Computed values

Calculations on CoPtAl2 [P21] with PBEsol+DMFT yield a largest long-lived d-shell local moment in the paramagnetic state of 0.424 μB, a maximum equal-time d-shell moment of 1.386 μB and a quasi-particle mass in units of the bare band mass of 1.574.

Calculations on CrNi₅P [P4/mmm] with PBEsol+DMFT yield a largest long-lived d-shell local moment in the paramagnetic state of 3.116 μB and a maximum equal-time d-shell moment of 3.470 μB.

Calculations on gamma-FeSi₂ (+0.5% isotropic strain within the (111) plane) with PBEsol+DMFT yield a largest long-lived d-shell local moment in the paramagnetic state of 0.299 μB, a maximum equal-time d-shell moment of 1.604 μB and a quasi-particle mass in units of the bare band mass of 1.343.

With PBEsol+DMFT, we obtain for CaRu₂BPb₂ [P4/mmm] a largest long-lived d-shell local moment in the paramagnetic state of 0.074 μB, a maximum equal-time d-shell moment of 1.445 μB and a quasi-particle mass in units of the bare band mass of 1.087.

Calculations on La₂CoAg [P2₁/m] (+1.5% uniaxial deformation along [010]) with PBEsol+DMFT yield a largest long-lived d-shell local moment in the paramagnetic state of 0.142 μB, a maximum equal-time d-shell moment of 1.447 μB and a quasi-particle mass in units of the bare band mass of 1.144.

With PBEsol+DMFT, we obtain for Ru₃Pt [Imm2] a largest long-lived d-shell local moment in the paramagnetic state of 0.152 μB, a maximum equal-time d-shell moment of 1.602 μB and a quasi-particle mass in units of the bare band mass of 1.179.

Calculations on Ti₂Cl₃Br₃ [Amm2] with PBEsol+DMFT yield a largest long-lived d-shell local moment in the paramagnetic state of 0.523 μB, a maximum equal-time d-shell moment of 1.429 μB and a quasi-particle mass in units of the bare band mass of 1.608.

With PBEsol+DMFT, we obtain for Fe₆PtPd [Fm3̄m] (+1.5% uniaxial deformation along [001]) a largest long-lived d-shell local moment in the paramagnetic state of 2.071 μB and a maximum equal-time d-shell moment of 2.528 μB.

With PBEsol+DMFT, we obtain for ZrNi₂P₂ [I4/mmm] a largest long-lived d-shell local moment in the paramagnetic state of 0.015 μB, a maximum equal-time d-shell moment of 0.952 μB and a quasi-particle mass in units of the bare band mass of 1.074.

With PBEsol+DMFT, we obtain for CrFe₅Pd₂ [I4/mmm] (using the CrFe₅Cu₂ cell parameters) a largest long-lived d-shell local moment in the paramagnetic state of 1.040 μB, a maximum equal-time d-shell moment of 2.058 μB and a quasi-particle mass in units of the bare band mass of 2.213.

Calculations on tetragonal TaRu with PBEsol+DMFT yield a largest long-lived d-shell local moment in the paramagnetic state of 0.103 μB, a maximum equal-time d-shell moment of 1.502 μB and a quasi-particle mass in units of the bare band mass of 1.079.

Calculations on Mn2CoAl [F-43m] with PBEsol+DMFT yield a largest long-lived d-shell local moment in the paramagnetic state of 3.161 μB and a maximum equal-time d-shell moment of 3.418 μB.

Calculations on Co₂Ni₂AgAl₅ [P2/m] with PBEsol+DMFT yield a largest long-lived d-shell local moment in the paramagnetic state of 0.242 μB, a maximum equal-time d-shell moment of 1.333 μB and a quasi-particle mass in units of the bare band mass of 1.384.

With PBEsol+DMFT, we obtain for Pd5SnAs2 [Immm] a largest long-lived d-shell local moment in the paramagnetic state of 0.011 μB, a maximum equal-time d-shell moment of 0.748 μB and a quasi-particle mass in units of the bare band mass of 1.028.

Calculations on LiBa₂RuO₆ [I4/mmm] (using the LiSr₂RuO₆ cell parameters) with PBEsol+DMFT yield a largest long-lived d-shell local moment in the paramagnetic state of 0.370 μB, a maximum equal-time d-shell moment of 1.722 μB and a quasi-particle mass in units of the bare band mass of 1.195.

With PBEsol+DMFT, we obtain for BaCaMn₄As₄ [Pm] ((001) plane strained biaxially by +2%, remaining dimensions unchanged) a largest long-lived d-shell local moment in the paramagnetic state of 3.421 μB and a maximum equal-time d-shell moment of 3.605 μB.

With PBEsol+DMFT, we obtain for Cr4WC4N [R-3m] a largest long-lived d-shell local moment in the paramagnetic state of 1.962 μB and a maximum equal-time d-shell moment of 2.595 μB.

With PBEsol+DMFT, we obtain for CsCuF₆ [R3̄] (+0.5% isotropic strain within the (101̄0) plane) a largest long-lived d-shell local moment in the paramagnetic state of 0.000 μB and a maximum equal-time d-shell moment of 1.107 μB.

With PBEsol+DMFT, we obtain for MgMnRu₄Ga₂ [P4/mmm] (at p = 5 GPa) a largest long-lived d-shell local moment in the paramagnetic state of 2.718 μB and a maximum equal-time d-shell moment of 3.069 μB.

With PBEsol+DMFT, we obtain for Mn₂Pt₃Ni₅ [P4/mmm] a largest long-lived d-shell local moment in the paramagnetic state of 3.447 μB and a maximum equal-time d-shell moment of 3.623 μB.

Calculations on Mn₃Fe₃PdNi [Cmcm] with PBEsol+DMFT yield a largest long-lived d-shell local moment in the paramagnetic state of 3.290 μB and a maximum equal-time d-shell moment of 3.510 μB.

Calculations on Pd₂NiSi₄ [C2/m] (+0.8% uniaxial deformation along [100]) with PBEsol+DMFT yield a largest long-lived d-shell local moment in the paramagnetic state of 0.035 μB, a maximum equal-time d-shell moment of 0.971 μB and a quasi-particle mass in units of the bare band mass of 1.040.

With PBEsol+DMFT, we obtain for Ta₃MnO₈ [Cm] (using the V₃MnO₈ cell parameters) a largest long-lived d-shell local moment in the paramagnetic state of 4.606 μB and a maximum equal-time d-shell moment of 4.653 μB.

Calculations on Co₃Ni [P6₃/mmc] with PBEsol+DMFT yield a largest long-lived d-shell local moment in the paramagnetic state of 0.847 μB, a maximum equal-time d-shell moment of 1.624 μB and a quasi-particle mass in units of the bare band mass of 2.336.